Formula  Symmetry  Case  Functional  Remark  Result
hexagonal AgCuGa2O4  No. 187  at 4.5 GPa  PBEsol+U  without LO-TO splitting  highest phonon wavenumber at q = 0 (without LO–TO splitting) 742 cm^-1
rhombohedral CdHg3ZnS5  No. 160  -  DFT-HSE06  -  E_form -0.48 eV atom⁻¹